When Rh_Al in α-alumina (charge +1, spin 1/2, about C1 symmetry, nucleus: O with 3 Al at 1.89 to 2.05 Å and 1 Rh at 1.98 Å, 1.98 Å from the atom with the most spin, mean of 2 alike) is calculated with PBEsol on HSE06 geometries, the isotropic hyperfine interaction with the oxygen-17 nucleus is -1.31 MHz, the ¹⁷O anisotropic hfi parameter (A∥ − a)/2 is -5.00 MHz, the ¹⁷O quadrupole coupling constant is -4.04 MHz and the Voronoi spin population of the atom is 0.026 electrons. We ran PBEsol on HSE06 geometries on F on O's site next to Sc on Hf's site in HfO2 [Pca21] (charge +1, spin 1/2, on the O site with 3 Hf at a mean 2.10 Å, about C1 symmetry, nucleus: O with 4 Hf at 2.14 to 2.24 Å, 2.69 Å from the atom with the most spin) (remark: a lower, rearranged state exists; the electron may be partly the host's own) and found that its isotropic hyperfine interaction with the oxygen-17 nucleus is -0.08 MHz, its ¹⁷O anisotropic hfi parameter (A∥ − a)/2 is -3.52 MHz, its ¹⁷O quadrupole coupling constant is -1.63 MHz and its Voronoi spin population of the atom is 0.020 electrons. We ran PBEsol on HSE06 geometries on the Va_Mg–F_O center in magnesium oxide (MgO) [Fm-3m, No. 225] (charge +1, spin 1, about Cs symmetry, nucleus: O with 6 Mg at 2.08 to 2.14 Å, 5.11 Å from the atom with the most spin, mean of 2 alike) (remark: HSE06, which gave the structure, may spread the hole too far) and found that its isotropic hyperfine interaction with the oxygen-17 nucleus is -0.56 MHz, its ¹⁷O anisotropic hfi parameter (A∥ − a)/2 is -2.75 MHz, its ¹⁷O quadrupole coupling constant is -0.58 MHz and its Voronoi spin population of the atom is 0.038 electrons. We ran DD-PBE0 on HSE06 geometries on the Zn_Ga–Fe_Ga center in beta-gallium oxide (charge +1, spin 3/2, on the Ga site with 4 O at a mean 1.84 Å and the Ga site with 6 O at a mean 2.00 Å, about C1 symmetry, nucleus: O with 1 Fe at 1.86 Å and 2 Ga at 1.89 Å, 1.86 Å from the atom with the most spin) (remark: the ground state is unsure) and found that its isotropic hyperfine interaction with the oxygen-17 nucleus is -6.35 MHz, its ¹⁷O anisotropic hfi parameter (A∥ − a)/2 is -4.47 MHz, its ¹⁷O quadrupole coupling constant is 7.34 MHz and its Voronoi spin population of the atom is 0.023 electrons. When the Cu_i–Zr_Si center in α-quartz silica [P3221, No. 154] (charge 0, spin 1/2, about C1 symmetry, nucleus: O with 2 Si at 1.63 to 1.64 Å and 1 Cu at 2.19 Å, 2.19 Å from the atom with the most spin) is calculated with PBEsol on HSE06 geometries (remark: this charge is never the stable one), the isotropic hyperfine interaction with the oxygen-17 nucleus is -34.5 MHz, the ¹⁷O anisotropic hfi parameter (A∥ − a)/2 is -2.43 MHz, the ¹⁷O quadrupole coupling constant is -4.79 MHz and the Voronoi spin population of the atom is 0.024 electrons. We ran PBEsol on HSE06 geometries on Mn on Zr's site in monoclinic ZrO2 [P21/c] (charge -1, spin 2, about C1 symmetry, nucleus: O with 1 Mn at 1.89 Å and 2 Zr at 2.06 to 2.15 Å, 1.89 Å from the atom with the most spin) and found that its isotropic hyperfine interaction with the oxygen-17 nucleus is 0.55 MHz, its ¹⁷O anisotropic hfi parameter (A∥ − a)/2 is 1.96 MHz, its ¹⁷O quadrupole coupling constant is -2.88 MHz and its Voronoi spin population of the atom is 0.042 electrons. We ran r2SCAN on HSE06 geometries on N on O's site next to P on Si's site in HfSiO4 [I41/amd] (charge -1, spin 1/2, about C1 symmetry, nucleus: O with 1 Si at 1.61 Å and 2 Hf at 2.17 to 2.18 Å, 2.17 Å from the atom with the most spin) (remark: this charge is never the stable one; in a test radical the isotropic part was over 25% off the all-electron value) and found that its isotropic hyperfine interaction with the oxygen-17 nucleus is 2.89 MHz and its ¹⁷O anisotropic hfi parameter (A∥ − a)/2 is -0.90 MHz. We ran r2SCAN on HSE06 geometries on the Mg_Hf–La_Hf center in HZO (HfZrO4) [Pc, No. 7] (polar orthorhombic phase, Hf and Zr in alternate (001) planes, charge 0, spin 1/2, about C1 symmetry, nucleus: O with 2 Hf at 2.08 to 2.14 Å, 1 O at 2.15 Å and 1 Zr at 2.22 Å, 2.15 Å from the atom with the most spin) (remark: a lower, rearranged state exists; in a test radical the isotropic part was over 25% off the all-electron value) and found that its isotropic hyperfine interaction with the oxygen-17 nucleus is -77.2 MHz and its ¹⁷O anisotropic hfi parameter (A∥ − a)/2 is -59.8 MHz. When the Va_O–Al_Si center in zircon-type ZrSiO4 (charge 0, spin 1/2, about Cs symmetry, nucleus: O with 1 Al at 1.72 Å and 2 Zr at 2.05 to 2.22 Å, 1.72 Å from the atom with the most spin, mean of 2 alike) is calculated with DD-PBE0 on HSE06 geometries, the isotropic hyperfine interaction with the oxygen-17 nucleus is -13.7 MHz, the ¹⁷O anisotropic hfi parameter (A∥ − a)/2 is -3.56 MHz, the ¹⁷O quadrupole coupling constant is 1.54 MHz and the Voronoi spin population of the atom is 0.022 electrons. When the H_i–N_O center in cubic yttrium oxide (charge +1, spin 1/2, about C1 symmetry, nucleus: O with 4 Y at 2.25 to 2.34 Å, 3.02 Å from the atom with the most spin) is calculated with DD-PBE0 on HSE06 geometries (remark: this charge is never the stable one), the isotropic hyperfine interaction with the oxygen-17 nucleus is -2.45 MHz, the ¹⁷O anisotropic hfi parameter (A∥ − a)/2 is -2.80 MHz, the ¹⁷O quadrupole coupling constant is -1.08 MHz and the Voronoi spin population of the atom is 0.015 electrons. When the F_O–Al_Ti center in tetragonal strontium titanate (charge +1, spin 1/2, on the O site with 4 Sr and 2 Ti at a mean 2.49 Å, about C1 symmetry, nucleus: O with 1 Al at 1.87 Å, 1 Ti at 2.18 Å and 3 Sr at 2.72 to 2.82 Å, with the most spin, mean of 2 alike) is calculated with PBEsol on HSE06 geometries (remark: some of the distortion may be the host's own), the isotropic hyperfine interaction with the oxygen-17 nucleus is -22.1 MHz, the ¹⁷O anisotropic hfi parameter (A∥ − a)/2 is -53.6 MHz, the ¹⁷O quadrupole coupling constant is -5.38 MHz and the Voronoi spin population of the atom is 0.356 electrons. We ran PBEsol on HSE06 geometries on the Sn_In–C_O center in c-indium oxide (charge 0, spin 1/2, on the In site with 6 O at a mean 2.18 Å, about C1 symmetry, nucleus: O with 4 In at 2.16 to 2.21 Å, 2.91 Å from the atom with the most spin) and found that its isotropic hyperfine interaction with the oxygen-17 nucleus is -18.2 MHz, its ¹⁷O anisotropic hfi parameter (A∥ − a)/2 is -8.75 MHz, its ¹⁷O quadrupole coupling constant is 0.74 MHz and its Voronoi spin population of the atom is 0.056 electrons. When the Mg_Zn–Li_Zn center in wurtzite zinc oxide (charge 0, spin 1/2, about Cs symmetry, nucleus: O with 1 Li at 1.88 Å and 3 Zn at 1.94 to 1.95 Å, 3.41 Å from the atom with the most spin, mean of 2 alike) is calculated with HSE06 hybrid DFT, the isotropic hyperfine interaction with the oxygen-17 nucleus is -2.12 MHz, the ¹⁷O anisotropic hfi parameter (A∥ − a)/2 is -3.16 MHz, the ¹⁷O quadrupole coupling constant is 2.74 MHz, the ηQ is 0.18, the Voronoi spin population of the atom is 0.017 electrons and the Np↑ − Np↓ in the atom's PAW sphere is 0.016 electrons. We ran DD-PBE0 on HSE06 geometries on F on O's site next to F on O's site in rutile TiO2 [P42/mnm] (charge 0, spin 1, about C2 symmetry, nucleus: O with 3 Ti at 1.87 to 2.03 Å, 2.03 Å from the atom with the most spin, mean of 2 alike) and found that its isotropic hyperfine interaction with the oxygen-17 nucleus is 2.64 MHz, its ¹⁷O anisotropic hfi parameter (A∥ − a)/2 is -1.24 MHz and its Voronoi spin population of the atom is 0.012 electrons.